First-principles data

Rb2HgAcF8 in P-1 by hybrid DFT (HSE06) → computed minimum direct band gap 2.44 eV, computed band gap with SOC 2.12 eV
Sr2MnPdO6 in R-3m by hybrid DFT (HSE06) → computed minimum direct band gap 2.03 eV